monoclinic FeMoPPb (Pm, no. 6) by GGA-PBE => mean distance from the Pb site to its first shell of neighbours 2.934 Å
BaPb7Zn4S12 (Pm) by GGA-PBE => mean distance from the Pb site to its first shell of neighbours 3.200 Å
GePb6C (Pm) by GGA-PBEsol => mean distance from the Pb site to its first shell of neighbours 3.056 Å
orthorhombic Pb2Si2CGe3 (Cmm2, no. 35) by DFT-LDA (remark: doubtful: the result may have an error that comes from the set-up or the analysis) => mean distance from the Pb site to its first shell of neighbours 2.460 Å